{"compound": "KSn2Br5", "space_group": "I4/mcm", "method": "r2SCAN+rVV10", "average volume of potassium atoms by Bader partitioning [Å3]": 21.7, "average volume of tin atoms by Bader partitioning [Å3]": 23.1, "average volume of bromine atoms by Bader partitioning [Å3]": 35.7}
{"compound": "Zr2Au3", "space_group": "I4/mmm", "method": "r²SCAN", "average volume of zirconium atoms by Bader partitioning [Å3]": 14.1, "average volume of gold atoms by Bader partitioning [Å3]": 22.8}
{"compound": "Ga2V2Zr", "space_group": "I4/mmm, #139", "method": "r²SCAN", "average volume of zirconium atoms by Bader partitioning [Å3]": 15.4, "average volume of vanadium atoms by Bader partitioning [Å3]": 13.4, "average volume of gallium atoms by Bader partitioning [Å3]": 19.7}
{"compound": "GaIrMg", "space_group": "I212121, #24", "method": "r²SCAN", "average volume of magnesium atoms by Bader partitioning [Å3]": 5.9, "average volume of iridium atoms by Bader partitioning [Å3]": 26.5, "average volume of gallium atoms by Bader partitioning [Å3]": 15.4}
{"compound": "NbP2S8", "space_group": "P-4n2", "method": "r²SCAN", "average volume of niobium atoms by Bader partitioning [Å3]": 12.2, "average volume of phosphorus atoms by Bader partitioning [Å3]": 10.0, "average volume of sulfur atoms by Bader partitioning [Å3]": 29.8}
{"compound": "Al5Zn3", "space_group": "P4/mmm, #123", "method": "r²SCAN", "average volume of zinc atoms by Bader partitioning [Å3]": 15.4, "average volume of aluminum atoms by Bader partitioning [Å3]": 15.4}
{"compound": "Ta2VW3", "space_group": "P4/mmm, #123", "method": "r²SCAN", "average volume of tantalum atoms by Bader partitioning [Å3]": 14.5, "average volume of vanadium atoms by Bader partitioning [Å3]": 10.5, "average volume of tungsten atoms by Bader partitioning [Å3]": 18.9}
{"compound": "AsO6RbRu", "space_group": "P312, #149", "method": "r²SCAN", "average volume of rubidium atoms by Bader partitioning [Å3]": 27.1, "average volume of ruthenium atoms by Bader partitioning [Å3]": 9.9, "average volume of arsenic atoms by Bader partitioning [Å3]": 6.5, "average volume of oxygen atoms by Bader partitioning [Å3]": 15.0}
{"compound": "Al2Mg3Sc2", "space_group": "Cmmm, #65", "method": "r²SCAN", "average volume of scandium atoms by Bader partitioning [Å3]": 14.4, "average volume of magnesium atoms by Bader partitioning [Å3]": 21.3, "average volume of aluminum atoms by Bader partitioning [Å3]": 27.5}
{"compound": "VP4O12", "space_group": "C2/c", "method": "r2SCAN+U", "average volume of vanadium atoms by Bader partitioning [Å3]": 6.9, "average volume of phosphorus atoms by Bader partitioning [Å3]": 2.9, "average volume of oxygen atoms by Bader partitioning [Å3]": 16.2}
{"compound": "LaAgZnIn", "space_group": "F-43m", "method": "r²SCAN", "average volume of lanthanum atoms by Bader partitioning [Å3]": 22.1, "average volume of silver atoms by Bader partitioning [Å3]": 23.2, "average volume of zinc atoms by Bader partitioning [Å3]": 20.4, "average volume of indium atoms by Bader partitioning [Å3]": 24.9}
{"compound": "Au2BaP2Sr", "space_group": "P-3m1, #164", "method": "r²SCAN", "average volume of barium atoms by Bader partitioning [Å3]": 25.7, "average volume of strontium atoms by Bader partitioning [Å3]": 18.3, "average volume of gold atoms by Bader partitioning [Å3]": 26.3, "average volume of phosphorus atoms by Bader partitioning [Å3]": 25.0}
{"compound": "Sr2Pd12Si7", "space_group": "P-6", "method": "r²SCAN", "average volume of strontium atoms by Bader partitioning [Å3]": 16.6, "average volume of palladium atoms by Bader partitioning [Å3]": 17.6, "average volume of silicon atoms by Bader partitioning [Å3]": 13.2}
{"compound": "In3MoPt12", "space_group": "P4/mmm, #123", "method": "r²SCAN", "average volume of molybdenum atoms by Bader partitioning [Å3]": 12.2, "average volume of platinum atoms by Bader partitioning [Å3]": 17.0, "average volume of indium atoms by Bader partitioning [Å3]": 12.9}
{"compound": "Mo4Na4O16U", "space_group": "I41/a, #88", "method": "r2SCAN+U", "average volume of sodium atoms by Bader partitioning [Å3]": 8.7, "average volume of uranium atoms by Bader partitioning [Å3]": 15.8, "average volume of molybdenum atoms by Bader partitioning [Å3]": 10.3, "average volume of oxygen atoms by Bader partitioning [Å3]": 16.5}
{"compound": "F6Tl2Zr", "space_group": "P42/mnm, #136", "method": "r²SCAN", "average volume of thallium atoms by Bader partitioning [Å3]": 32.5, "average volume of zirconium atoms by Bader partitioning [Å3]": 9.9, "average volume of fluorine atoms by Bader partitioning [Å3]": 17.9}